Simulation summary

| Crystal | System | Functional | Remark | Result |
|---|---|---|---|---|
| free-standing (111) slab of monoclinic (P21/c) Hf0.5Zr0.5O2 with 2 cation layers | alternating Hf and Zr planes, 4 H2O adsorbed per 49 Å² cell on each surface | PBEsol on r2SCAN+rVV10 geometries | not checked against measurements | total energy referenced to the bulk monoclinic (P21/c) crystal and isolated H2O molecules at T = 0 K -183.9 meV per cation |
| a free-standing (112) film of 8 cation layers cut from tetragonal (P42/nmc) ZrO2 | indexed on a 3.6 × 3.6 × 5.2 Å cell, with 2 H2O taken up on each face per 37 Å² cell | LDA on r2SCAN+rVV10 geometries | not checked against measurements; it may have no barrier to the lower form; only metastable | total energy referenced to the bulk monoclinic (P21/c) crystal and isolated H2O molecules at T = 0 K 78.3 meV per cation |
| t-HfO2 (110) slab in vacuum (P42/nmc, 2 cation layers) | indices for (a, b, c) = (3.6, 3.6, 5.2) Å, 2 H2O(ads) per 26 Å² on each side | one-shot HSE06 on r2SCAN+rVV10 orbitals and geometries | not checked against measurements | total energy referenced to the bulk monoclinic (P21/c) crystal and isolated H2O molecules at T = 0 K 51.8 meV per cation; energy of the uncleaved crystal above the bulk monoclinic phase (space group P21/c) 155.5 meV per cation |